Simulation summary

Crystal	System	Functional	Remark	Log10 of the desorption rate constant in s⁻¹ (200 °C)	Log10 of the desorption rate constant in s⁻¹ (300 °C)	Log10 of the desorption rate constant in s⁻¹ (400 °C)
atomic Br adsorbed on Mo(110)	-	detailed balance with unit sticking on optB88-vdW//rev-vdW-DF2	the same calculation in rev-vdW-DF2 missed its lab check on binding energies	-28.0	-20.7	-15.5
Ir(EtCp)(chd) adsorbed on Ir(211)	chd: 1,3-cyclohexadiene	detailed balance with unit sticking on optB88-vdW//rev-vdW-DF2	the same calculation in rev-vdW-DF2 missed its lab check on binding energies	-32.5	-23.4	-17.1
C₆H₆(ads) on W(110)	-	detailed balance with unit sticking on rev-vdW-DF2	this method missed its lab check on binding energies	-10.4	-5.7	-2.4
atomic Cl adsorbed on Ru/Si-terminated CsCl-type RuSi(110)	-	detailed balance with unit sticking on RPBE//rev-vdW-DF2	the same calculation in rev-vdW-DF2 missed its lab check on binding energies	-12.5	-7.9	-4.7
AlH₂(CH₃) adsorbed on the Al/Ni termination of NiAl(110)	-	detailed balance with unit sticking on r2SCAN+rVV10//rev-vdW-DF2	the same calculation in rev-vdW-DF2 missed its lab check on binding energies	-9.0	-4.5	-1.3
surface-bound Si(CH₃)₃(OC(CH₃)(CHC(CH₃)(O))) on Ni(111)	-	detailed balance with unit sticking on optB88-vdW//rev-vdW-DF2	the same calculation in rev-vdW-DF2 missed its lab check on binding energies	-0.3	3.4	5.9
SiF₃CH₃ on the Mo/Si-terminated (110) surface of tetragonal MoSi₂	-	detailed balance with unit sticking on rev-vdW-DF2	this method missed its lab check on binding energies	12.0	12.6	12.9
HF adsorbed on Si-terminated NiSi2(111)	-	detailed balance with unit sticking on RPBE//rev-vdW-DF2	the same calculation in rev-vdW-DF2 missed its lab check on binding energies	13.3	13.3	13.3
SiCl4 adsorbed on Cu(111)	-	detailed balance with unit sticking on rev-vdW-DF2	this method missed its lab check on binding energies	12.2	12.7	13.0
CO₂(ads) on RuAl(100) with Al termination	-	detailed balance with unit sticking on r2SCAN+rVV10//rev-vdW-DF2	the same calculation in rev-vdW-DF2 missed its lab check on binding energies	-2.0	1.3	3.5
CH₃CH₂CHCH₂(ads) on Ru(101̄1)	-	detailed balance with unit sticking on rev-vdW-DF2	this method missed its lab check on binding energies	-0.7	2.5	4.8
WF5 adsorbed on Si-terminated tetragonal WSi2(112)	-	detailed balance with unit sticking on r2SCAN+rVV10//rev-vdW-DF2	the same calculation in rev-vdW-DF2 missed its lab check on binding energies; some starts fell apart, so it may be short-lived	-9.2	-4.4	-1.0
N₂ adsorbed on the Co/Si termination of CoSi(100)	-	detailed balance with unit sticking on rev-vdW-DF2	this method missed its lab check on binding energies	5.4	7.1	8.3
SiFI₃ on MnP-type RhSi(011), Si-terminated, in the b < a < c axis setting	-	detailed balance with unit sticking on optB88-vdW//rev-vdW-DF2	the same calculation in rev-vdW-DF2 missed its lab check on binding energies; some starts fell apart, so it may be short-lived	7.4	9.0	10.1
SiF₃I surface species on NiSi(010) with Ni and Si in the outermost layer (axis lengths b < a < c)	-	detailed balance with unit sticking on r2SCAN+rVV10//rev-vdW-DF2	the same calculation in rev-vdW-DF2 missed its lab check on binding energies	11.7	12.4	12.8
C2H4 adsorbed on Pt(111)	-	detailed balance with unit sticking on optB88-vdW//rev-vdW-DF2	the same calculation in rev-vdW-DF2 missed its lab check on binding energies	2.1	4.6	6.4
CH₃C(O)CHCCH₂ adsorbed on the Al/Sc termination of Al₃Sc(111)	-	detailed balance with unit sticking on r2SCAN+rVV10//rev-vdW-DF2	the same calculation in rev-vdW-DF2 missed its lab check on binding energies	-17.1	-10.8	-6.3
CH3 adsorbed on Si/Ti-terminated C54-TiSi2(131) (axes a < b < c)	-	detailed balance with unit sticking on optB88-vdW//rev-vdW-DF2	the same calculation in rev-vdW-DF2 missed its lab check on binding energies	-6.7	-2.7	0.2
CH₃Br adsorbed on the N/Ti termination of TiN(100)	-	detailed balance with unit sticking on optB88-vdW//rev-vdW-DF2	the same calculation in rev-vdW-DF2 missed its lab check on binding energies	9.6	10.4	11.0
NHNH(ads) on Rh(211)	-	detailed balance with unit sticking on optB88-vdW//rev-vdW-DF2	the same calculation in rev-vdW-DF2 missed its lab check on binding energies	-8.3	-3.8	-0.6
SiH₃N(C(CH₃)(NCH(CH₃)₂))(CH(CH₃)₂) adsorbed on the mixed Co/Si termination of CoSi₂(110)	-	detailed balance with unit sticking on rev-vdW-DF2	this method missed its lab check on binding energies; some starts fell apart, so it may be short-lived	11.1	12.3	13.1
CH3C(CH2)CH3 adsorbed on Al/Co-terminated CoAl(110)	-	detailed balance with unit sticking on optB88-vdW//rev-vdW-DF2	the same calculation in rev-vdW-DF2 missed its lab check on binding energies	6.4	8.4	9.8